Computed values

Ti4Nb2C3S3 [C2/c]; r²SCAN; nearest neighbours (Ti–C): 2.14 Å; nearest neighbours (Nb–C): 2.16 Å; nearest neighbours (Ti–S): 2.52 Å